Computed values

According to DFT (r2SCAN), ordered TiTa₀.₅Nb₂.₅ (I4/mmm) has a volume per atom of 18 Å^3/atom.

At the DFT (r2SCAN) level, Ga₈Pt₃Pd₂ (Cmmm) shows an average Bader charge of Pd of -0.88 e, an average Bader charge of Pt of -1.07 e and an average Bader charge of Ga of 0.62 e.

At the DFT (r2SCAN) level, K₂Se₂ (P-62m) shows a r2SCAN band gap without spin-orbit coupling of 1.04 eV.

According to DFT (r2SCAN), Al₃Rh₂Fe (P4/mmm) has a magnetic moment of 0.0 μB per atom.

At the DFT (r2SCAN) level, AuNi₄Hf (F-43m) shows a Drude plasma energy ħΩ_p of 3.63 eV, a root-mean-square Fermi velocity of 3.25 ×10⁵ m/s and a product of electrical resistivity ρ and carrier mean free path λ of 12.4 ×10⁻¹⁶ Ω m².

According to DFT (r2SCAN), Ga₂Li₂GeS₆ (Fdd2) has a modulus of rigidity (G) of 18.5 GPa, a Young modulus of 46.9 GPa, a ν of 0.27, a density of 2.89 g/cm3, a bulk modulus of 32.9 GPa and a universal anisotropy index (5G_V/G_R + K_V/K_R − 6) of 0.36.

According to r2SCAN+rVV10, TlK₂I₃ (Immm) has a K 3p PDOS per atom integrated over occupied states of 6.0, a normalized first moment of the occupied K 3p projected density of states about the VBM of -12.91 eV, a Tl 6s PDOS per atom integrated over occupied states of 2.0, a normalized first moment of the occupied Tl 6s projected density of states about the VBM of -3.81 eV, a Tl 6p PDOS per atom integrated over occupied states of 1.0 and an I 5p PDOS per atom integrated over occupied states of 5.6.

At the r2SCAN+rVV10 level, FePd2Te6 (C2/m) shows a density of states at the Fermi energy of 0.50 per eV per atom.

According to r2SCAN shifted to the HSE06 gap, TmLaS₃ (Pnma) has a real part of the refractive index for E ∥ a at 589 nm of 2.75, a real part of the refractive index for E ∥ b at 589 nm of 2.74 and a n (E ∥ c, λ = 589 nm) of 2.70.

According to r2SCAN shifted to the HSE06 gap, CrScPoO₆ (P-31c) has a refractive index perpendicular to the c axis at 589 nm of 4.46 and a n (E ∥ c, λ = 589 nm) of 2.43.

At the r2SCAN+rVV10 level, AgCuBr6 (P-1) shows a density-of-states mass m_d* for holes of 3.2 m_e, a N_v at 300 K of 1.5e+20 per cm³ and an energy separation to the next valence band of the same spin of 0.10 eV.

At the DFT (r2SCAN) level, Sn₃AgSr (Cmcm) shows an Ag–Sn nearest-neighbor distance of 2.68 angstrom and a Sr–Sn nearest-neighbor distance of 3.67 angstrom.

According to r2SCAN+rVV10, Bi₂In₂Au₃ (C2/m) has an imaginary part of the interband dielectric function at 3 eV of 11 and an imaginary part of the interband dielectric function at 5 eV of 3.8.

At the r2SCAN shifted to the HSE06 gap level, HoNaSiO₄ (Pnma) shows a refractive index in the long-wavelength limit of 1.67, an ε_∞ of 2.78, a n(589 nm) of 1.68, a Δn(λ → ∞) of 0.029, a birefringence Δn at 589 nm of 0.031 and a constringence of 62.

According to DFT (r2SCAN), Al₂Ru₂Sc (P4/mbm) has a density of states at the Fermi energy of 0.39 per eV per atom.

At the r2SCAN+U level, MnMgB₂O₅ (P-1) shows an elastic constant C44 of 62.7 GPa, an elastic constant C55 of 45.2 GPa, an elastic constant C66 of 48.6 GPa, an elastic constant C14 of -3.7 GPa, an elastic constant C15 of 9.7 GPa and an elastic constant C16 of -7.1 GPa.

According to r2SCAN shifted to the HSE06 gap + SOC, Tl2TeAt4 (I4/mmm) has a refractive index perpendicular to the c axis at 589 nm of 4.45 and a n (E ∥ c, λ = 589 nm) of 2.84.

At the DFT (r2SCAN) level, Ba3SrBi2O9 (P-3m1) shows a ΔE(VB1–VB2) of 0.00 eV.

At the DFT (r2SCAN) level, AuCu₄Y (F-43m) shows an imaginary part of the interband dielectric function at 3 eV of 12 and an imaginary part of the interband dielectric function at 5 eV of 8.7.

At the DFT (r2SCAN) level, Cu₃Pt₂Ba (P6/mmm) shows a bare Drude plasma energy of 4.68 eV, a minimum unscreened plasma energy over polarizations of 4.16 eV, a lowest bulk plasmon energy of 6.63 eV, a plasmonic FOM (−Re ε/Im ε) at 633 nm of 0.07, a solar absorptance α_s (opaque) of 43 % and a luminous transmittance T_lum for a 10 nm thin film of 29 %.

According to DFT (r2SCAN), InPtGe (P4/nmm) has a bare Drude plasma energy of 5.94 eV, a minimum unscreened plasma energy over polarizations of 5.46 eV, a lowest bulk plasmon energy of 14.09 eV, a plasmonic FOM (−Re ε/Im ε) at 633 nm of 0.86, a solar absorptance α_s (opaque) of 31 % and a luminous transmittance T_lum for a 10 nm thin film of 32 %.

At the DFT (r2SCAN) level, CdAg₂SiSe₂S₂ (Fmm2) shows a hole effective mass along a of 0.41 m_e, a hole effective mass along the b axis of 1.3 m_e and a hole effective mass along the c axis of 12 m_e.

At the r2SCAN+U level, CrCs₃F₇ (Pbam) shows an incompressibility of 26 GPa.

According to DFT (r2SCAN), Pb₃Yb (Pm-3m) (remark: metallic, and in good metals electrons carry most of the heat) has a K/μ of 2.37, a v_l of 2.53 km/s, a transverse sound velocity of 1.31 km/s, a Debye velocity of 1.47 km/s, a T_D of 143 K and a minimum lattice thermal conductivity of 0.31 W m-1 K-1.